Computed values

We ran GGA-PBE on alpha-WB (110) (6.7-Å-thick slab) and found that its nearest-neighbor distance averaged over all atoms is 2.017 Å, its z_max − z_min of the slab's atomic positions is 5.419 Å and its shortest interatomic distance is 1.784 Å. When CdPb3Te4 (100) in C2/m, #12 (14.6-Å-thick slab) is calculated with GGA-PBEsol, the nearest-neighbor distance averaged over all atoms is 2.980 Å, the z_max − z_min of the slab's atomic positions is 13.94 Å and the shortest interatomic distance is 2.903 Å. We ran GGA-PBEsol on the (110) face of orthorhombic tridymite (SiO2) in C2221, #20 (13.1-Å-thick slab) and found that its nearest-neighbor distance averaged over all atoms is 1.589 Å, its z_max − z_min of the slab's atomic positions is 11.52 Å and its shortest interatomic distance is 1.533 Å. We ran GGA-PBEsol on WC-type TaC (11-20) in P-6m2, #187 (6.0-Å-thick slab) and found that its nearest-neighbor distance averaged over all atoms is 2.109 Å, its z_max − z_min of the slab's atomic positions is 4.325 Å and its shortest interatomic distance is 2.037 Å. When the (010) surface of Nb2Cr2CN in P21/m (4.6 Å film) is calculated with GGA-PBEsol (remark: doubtful), the nearest-neighbor distance averaged over all atoms is 2.000 Å, the z_max − z_min of the slab's atomic positions is 3.215 Å and the shortest interatomic distance is 1.920 Å. When a (110) film of MgO (thickness of about 10 Å, with substitution of the outermost Mg by Zn) is calculated with GGA-PBE, the nearest-neighbor distance averaged over all atoms is 2.084 Å, the z_max − z_min of the atomic positions is 8.901 Å and the distance from a substituted site to the nearest host atom in the film is 2.089 Å. When MoP2 (010) in Cmc21, #36 (11.2-Å-thick slab) is calculated with GGA-PBEsol, the nearest-neighbor distance averaged over all atoms is 2.265 Å, the z_max − z_min of the slab's atomic positions is 10.08 Å and the shortest interatomic distance is 2.150 Å. We ran GGA-PBE on VTiGe2Si2 (110) in F222, #22 (8.4-Å-thick slab) and found that its nearest-neighbor distance averaged over all atoms is 2.507 Å, its z_max − z_min of the slab's atomic positions is 7.644 Å and its shortest interatomic distance is 2.418 Å. We ran GGA-PBE on ordered In0.4Ga0.2Al0.4As (11-20) in R3m, #160 (8.4-Å-thick slab) and found that its nearest-neighbor distance averaged over all atoms is 2.522 Å, its z_max − z_min of the slab's atomic positions is 7.272 Å and its shortest interatomic distance is 2.457 Å. When NiPdSi2 (010) in Pmc21, #26 (17.5-Å-thick slab) is calculated with GGA-PBEsol, the nearest-neighbor distance averaged over all atoms is 2.325 Å, the z_max − z_min of the slab's atomic positions is 16.34 Å and the shortest interatomic distance is 2.287 Å. We ran GGA-PBEsol on ordered In0.6Ga0.2Al0.2P (010) in Imm2, #44 (4.0-Å-thick slab) and found that its nearest-neighbor distance averaged over all atoms is 2.380 Å, its z_max − z_min of the slab's atomic positions is 4.214 Å and its shortest interatomic distance is 2.290 Å. We ran GGA-PBE on Al2Ti (010) in Cmmm, #65 (12.2-Å-thick slab) and found that its nearest-neighbor distance averaged over all atoms is 2.729 Å, its z_max − z_min of the slab's atomic positions is 10.34 Å and its shortest interatomic distance is 2.683 Å. When Ni3Pt (001) in C2/m, #12 (8.5-Å-thick slab) is calculated with GGA-PBE, the nearest-neighbor distance averaged over all atoms is 2.527 Å, the z_max − z_min of the slab's atomic positions is 6.431 Å and the shortest interatomic distance is 2.501 Å. When ordered Cd0.5Hg0.5Se0.5Te0.5 (11-20) in R3m, #160 (6.7-Å-thick slab) is calculated with GGA-PBEsol, the nearest-neighbor distance averaged over all atoms is 2.650 Å, the z_max − z_min of the slab's atomic positions is 4.999 Å and the shortest interatomic distance is 2.584 Å. We ran GGA-PBE on the (001) surface of TaNO in C2/m (12.9 Å film) and found that its nearest-neighbor distance averaged over all atoms is 1.947 Å, its z_max − z_min of the slab's atomic positions is 11.18 Å and its shortest interatomic distance is 1.885 Å. When the (001) surface of C49 TiSi2 in Cmcm (8.9 Å film) is calculated with GGA-PBEsol, the nearest-neighbor distance averaged over all atoms is 2.469 Å, the z_max − z_min of the slab's atomic positions is 7.355 Å and the shortest interatomic distance is 2.372 Å. When TiTaSi2 (010) in Pmc21, #26 (10.0-Å-thick slab) is calculated with GGA-PBEsol, the nearest-neighbor distance averaged over all atoms is 2.460 Å, the z_max − z_min of the slab's atomic positions is 9.114 Å and the shortest interatomic distance is 2.366 Å. We ran GGA-PBE on ordered PbS0.75Se0.25 (10-10) in R-3m, #166 (3.7-Å-thick slab) and found that its nearest-neighbor distance averaged over all atoms is 2.685 Å, its z_max − z_min of the slab's atomic positions is 3.268 Å and its shortest interatomic distance is 2.541 Å. We ran PBE+D3(BJ) on a sheet of ordered TaS0.5Se1.5 in R3m, #160 (layer number N = 1) and found that its nearest-neighbor distance averaged over all atoms is 2.539 Å, its z_max − z_min of the atomic positions is 3.363 Å and its lattice constant a is 6.812 Å. We ran GGA-PBEsol on NiVP (110) in F-43m, #216 (3.8-Å-thick slab) and found that its nearest-neighbor distance averaged over all atoms is 2.277 Å, its z_max − z_min of the slab's atomic positions is 1.941 Å and its shortest interatomic distance is 2.275 Å. We ran GGA-PBEsol on Cr2SbTe (11-20) in P-6m2, #187 (6.0-Å-thick slab) and found that its nearest-neighbor distance averaged over all atoms is 2.658 Å, its z_max − z_min of the slab's atomic positions is 4.204 Å and its shortest interatomic distance is 2.631 Å. We ran PBE+D3(BJ) on a sheet of Sc2SeTe2 in R3m (1 layer) and found that its nearest-neighbor distance averaged over all atoms is 2.776 Å, its z_max − z_min of the atomic positions is 6.705 Å and its lattice constant a is 4.009 Å. We ran GGA-PBEsol on Co3MgO4 (100) in C2/m, #12 (9.5-Å-thick slab) (remark: not the ground state) and found that its nearest-neighbor distance averaged over all atoms is 1.957 Å, its z_max − z_min of the slab's atomic positions is 8.509 Å and its shortest interatomic distance is 1.810 Å. When the (10-10) surface of Zr3C2N in P6322 (4.9 Å film) is calculated with GGA-PBEsol, the nearest-neighbor distance averaged over all atoms is 2.138 Å, the z_max − z_min of the slab's atomic positions is 3.131 Å and the shortest interatomic distance is 2.072 Å.